Simulation summary

* ordered ZnS0.5Se0.5 (No. 115): r2SCAN V/N 21.1 Å3/atom
* K3ScCl6 (No. 148), +2.4% [0001] uniaxial strain: PBEsol (remark: without LO-TO splitting) highest-frequency Γ mode without LO–TO splitting 283 cm⁻¹
* HfFeNiSi2 (No. 119): HSE06 E_form -0.49 eV per atom
* ordered Ga0.125Al0.875P (No. 156): PET-OMAD-S (machine-learned potential) (remark: without LO-TO splitting) highest-frequency Γ mode without LO–TO splitting 459 cm⁻¹
* ScVB4 (No. 71), fixed ScTaB4 cell: HSE06 theoretical energy gap 0.00 eV
* HfMo5Ga2 (No. 115): SOGGA density of electronic states g(E) within roughly 0.2 eV on either side of the Fermi level 0.576 states/eV per atom
* ordered W0.375Mo0.625 (No. 5): HSE06 V/N 15.6 Å3/atom
* BaZnOSe (No. 63), fixed BaZnOS cell: DSH theoretical lowest direct band-gap energy E_dir 3.830 eV